First-principles data

At the GGA-PBEsol level, wurtzite AlN carrying Be on the cation sublattice at 2.08% site occupancy and O on the anion sublattice at 2.08% site occupancy (stress-free, one quasi-random Al47BeN47O cell) shows a static dielectric tensor component ε11 = ε22 at constant strain (3 ∥ c) of 8.28 and a static dielectric constant along c at fixed strain of 9.78.

At the DD-r2SCAN level, N incorporated on the O sublattice in wurtzite ZnO (net spin 1 μB at charge 0 and 0 μB at charge -1) (remark: this level is far from its measurements; such values missed their lab check) shows a lattice relaxation energy in charge state 0, starting from the relaxed structure of charge state -1 of 0.75 eV, a Huang–Rhys factor S for relaxation in charge state 0 from the geometry of charge state -1 of 21, a ħΩ (charge 0, 0/-1 configuration coordinate) of 29 meV, a lattice relaxation energy in charge state -1, starting from the relaxed structure of charge state 0 of 0.88 eV, a Huang–Rhys factor S for relaxation in charge state -1 from the geometry of charge state 0 of 22 and a ħΩ (charge -1, 0/-1 configuration coordinate) of 36 meV.

According to HSE, Sb incorporated on the Te sublattice in alpha-TeO2 has a d_min(Sb–O), q = +1 of 1.86 angstrom, an off-center displacement of Sb (charge state +1) of 0.44 angstrom, a d_min(Sb–O), q = -1 of 1.97 angstrom and an off-center displacement of Sb (charge state -1) of 0.08 angstrom.

According to r²SCAN, a Zn atom (bonded to 4 O; 2.59 Å from the defect) at interstitial H (charge -1; as H on metal; nearest metals In at 1.9 Å, In at 2.3 Å, Zn at 2.6 Å, Zn at 2.9 Å and In at 3.2 Å) in amorphous indium-zinc oxide (5:1 In:Zn) (remark: not checked against measurements; a learned potential made the glass; usually not the lowest form at this charge; without the cell's charged background, about 0.2 eV higher per unit of positive charge; with the core hole its sign may differ) has an initial-state Zn 1s core-level binding energy shift relative to the Zn average in the defect-free film of -0.09 eV and a Zn 1s BE shift (initial state only, same atom, defective minus pristine) of 0.02 eV.

According to transition-state theory on HSE06-D3(BJ)//r2SCAN+rVV10 with a CCSD(T) cluster correction, the etch step (*Si)(*SiH)2SiH + H2(g) → (*Si)(*SiH)SiH2 + *SiH2 (H2 breaking the Si-Si chain bond) on Si(110) surface with each topmost Si atom bonded to one H atom (1.25 nm² cell) (remark: r2SCAN+rVV10 missed its lab check on barriers) has a log10 of the reaction rate per free site in s⁻¹ from the gas phase at 1 Torr and 25 °C of -49.0, a log10 of the reaction rate per free site in s⁻¹ from the gas phase at 1 Torr and 250 °C of -26.1 and a log10 of the reaction rate per free site in s⁻¹ from the gas phase at 1 Torr and 600 °C of -13.9.

According to HSE06 on r2SCAN geometries, a Ga atom (bonded to 4 O; 3.82 Å from the defect) at an O vacancy (charge 0; the missing O was bonded to 3 In; nearest metals In at 1.3 Å, In at 1.9 Å, In at 2.6 Å, In at 3.6 Å and Zn at 3.8 Å) in amorphous indium gallium zinc oxide with an atomic ratio of In:Ga:Zn = 3:1:2 (remark: such values missed their lab check; a learned potential made the glass) has a C_Q (e²qQ/h) of ⁷¹Ga of 13.5 MHz.

At the rev-vdW-DF2 level, cyclo[C(CH2CH3)(SiCl3)CHCHCHCH] adsorbed on Ni/Si-terminated NiSi(010) (axes b < a < c) shows a ΔZPE_ads of 0.01 eV, an adsorbate net charge from Bader charge analysis of -1.27 e, a work-function difference between the surface with and without the adsorbate, one adsorbate per 1.73 nm² of -0.10 eV and an upper end of the adsorbate's harmonic vibrational spectrum of 3087 cm^-1.

According to HSE06 on r2SCAN+rVV10 geometries, polar orthorhombic (Pca21) ZrO2 with Cr on 6.25% of the cation sites and compensating vacancies on 1.56% of the O sites (stress-free, one quasi-random Zr30Cr2O63 cell, uniform polarization reversal through the tetragonal structure) has a calculated bandgap (at the transition state) of 3.66 eV.

According to HSE, Cu incorporated on the Si sublattice in 4H-SiC (4H polytype, charge +1, spin 1, on the hexagonal site of Si, about C1 symmetry, nucleus: Cu with 4 C at 2.00 to 2.02 Å, part of the defect, 2.01 Å from the atom with the most spin) (remark: transition-metal guests' couplings missed their lab check; the orbital term is left out, and may be large) has an anisotropic part (A∥ − A_iso)/2 of the ⁶³Cu hyperfine interaction of -45.9 MHz.

At the r2SCAN+rVV10//rev-vdW-DF2 level, the reaction MoO(HCl)(NH)Cl3* → MoO(NH)Cl3* + HCl* on Mo/N-terminated β-Mo2N(001) (remark: the same calculation in rev-vdW-DF2 missed its lab check; may include the slab's own magnetism; no saddle, as the path falls straight to the products) shows an energy barrier of the proposed pathway from the adsorbed reactant of 0.15 eV.

At the optB88-vdW//rev-vdW-DF2 level, the surface step MoCl4* + SiI3* → MoCl3* + SiClI3* on the silicon-terminated (110) face of Mo3Si (remark: the same calculation in rev-vdW-DF2 missed its lab check) shows a transition-state energy relative to the separately adsorbed reactants of 1.07 eV.

At the RPBE + transition-state theory with a kT/h prefactor level, a Si DB (Si_3 back-bonded) near SiO2/Si0.75Ge0.25(001), with Si0.75Ge0.25 strained to Si (0.8 Å into the Si0.75Ge0.25 from interface 2, total charge 0, reaction: Si• + H2 → Si-H + H) (remark: one path at one site in one model; the released atom ends up bonded, not free; an end point may not be fully relaxed; the path dips below its end; the same calculation in HSE06 missed its lab check) shows a base-10 logarithm of the reverse rate constant (s⁻¹) including zero-point energy at 125 °C of 3.6 and a base-10 logarithm of the reverse rate constant (s⁻¹) including zero-point energy at 400 °C of 7.6.

According to r²SCAN, an O atom (bonded to 3 Ga; 3.32 Å from the defect) at an O vacancy (charge 0; the missing O was bonded to 3 Ga; nearest metals Ga at 1.4 Å, Ga at 1.5 Å, Ga at 2.3 Å, Ga at 3.2 Å and Ga at 3.6 Å) in amorphous Ga2O3 (remark: such values missed their lab check; a learned potential made the glass) has a ¹⁷O C_Q of 4.00 MHz and an asymmetry ηQ of the quadrupole coupling tensor of 0.05.

According to ωB97M-V/C-PCM//B3LYP-D4, the aqueous oxidation of the Si-Ge bond of Si(GeH3)(OH)2-GeH3 (a cluster model of SiGe) by Cl2 (3 further explicit waters, etchant at 1 mol/L, one-step oxidation) (remark: this method missed its lab check; the change with temperature is unreliable; ωB97M-V's barriers for Ge and SiGe are far above those from measured etch rates) has a per-bond log10 TST rate (rate in s⁻¹) for 1 M etchant at T = 80 °C of -1.5.

According to r2SCAN-D4//ωB97X-D3(BJ), the gas-phase dissociative electron attachment e⁻ + Se(SiMe3)Cl → SeCl + SiMe3⁻ (remark: not checked against measurements) has a thermochemical threshold at 0 K of 2.54 eV.

At the scalar-relativistic r2SCAN level, an isolated pair of neutral S and K atoms (lowest electronic state found) shows an E_HOMO at R = 0.45 Å of -1.53 eV, an E_HOMO at R = 0.5 Å of -1.87 eV, an E_HOMO at R = 0.6 Å of -2.64 eV, an E_HOMO at R = 0.7 Å of -3.78 eV, an E_HOMO at R = 0.8 Å of -3.21 eV and an E_HOMO at R = 0.9 Å of -2.48 eV.